DFT results

Task: estimate the PBE+D3(BJ) result for a (110)-oriented cubic boron arsenide surface (space group F-43m) (d_slab = 6.7 Å).
Answer: conduction band minimum below the vacuum level 4.72 eV